a collision-limit estimate on r2SCAN-D4//PBE0-D3(BJ) predicts that the gas-phase reaction Ga(NMe2)2 → Ga(NMe2) + NMe2 (remark: not checked against measurements) has a log₁₀ of the upper-bound high-pressure-limit rate coefficient in s⁻¹ at 200 °C of 7.2, a log₁₀ of the upper-bound high-pressure-limit rate coefficient in s⁻¹ at 300 °C of 9.2 and a log₁₀ of the upper-bound high-pressure-limit rate coefficient in s⁻¹ at 400 °C of 10.6.